DFT results

r2SCAN molecular dynamics predicts that the recoil ejection of O from the surface of bare anatase TiO2(101) (kick along the outward normal to the O atom, which has 3 O-Ti bonds to the surface and lies 0.64 Å below the highest atom, 1.16 nm² cell at 0 K, one trajectory after a recoil of 10.32 eV) has a spin moment inside the atomic spheres of the oxygen at 59.15 fs of 1.37 μB.

r2SCAN molecular dynamics predicts that the recoil ejection of O from the surface of initially bare TiN(100), then modified (N replaced by O: 2.8 per nm²) (kick along the outward normal to the O atom, which has 5 O-Ti bonds to the surface and lies 0.14 Å below the highest atom, 0.71 nm² cell at 0 K, one trajectory after a recoil of 9.485 eV) has a spin moment inside the atomic spheres of the oxygen at 5.09 fs of 0.00 μB, a spin moment inside the atomic spheres of the oxygen at 10.43 fs of 0.00 μB, a spin moment inside the atomic spheres of the oxygen at 15.27 fs of 0.00 μB, a spin moment inside the atomic spheres of the oxygen at 21.95 fs of 0.00 μB, a spin moment inside the atomic spheres of the oxygen at 30.11 fs of 0.80 μB and a spin moment inside the atomic spheres of the oxygen at 38.32 fs of 0.96 μB.

r2SCAN molecular dynamics predicts that the recoil ejection of O from the surface of rearranged form of bare monoclinic HfO2(001) (kick along the outward normal to the O atom, which has 2 O-Hf bonds to the surface and is outermost, 1.06 nm² cell at 0 K, one trajectory after a recoil of 10.43 eV) has a spin moment inside the atomic spheres of the oxygen at 4.94 fs of 0.00 μB, a spin moment inside the atomic spheres of the oxygen at 10.77 fs of 0.00 μB, a spin moment inside the atomic spheres of the oxygen at 17.06 fs of 0.70 μB, a spin moment inside the atomic spheres of the oxygen at 26.51 fs of 1.06 μB, a spin moment inside the atomic spheres of the oxygen at 38.19 fs of 1.22 μB and a spin moment inside the atomic spheres of the oxygen at 52.41 fs of 1.33 μB.

r2SCAN molecular dynamics predicts that the recoil ejection of O from the surface of (100) face of MgO with no adsorbed species (kick 25° from the outward normal at a random open azimuth to the O atom, which has 5 O-Mg bonds to the surface and is outermost, 1.41 nm² cell at 0 K, one trajectory after a recoil of 13.17 eV) has a spin moment inside the atomic spheres of the oxygen at 43.91 fs of 1.01 μB, a spin moment inside the atomic spheres of the oxygen at 54.09 fs of 1.08 μB and a spin moment inside the atomic spheres of the oxygen at 64.94 fs of 1.15 μB.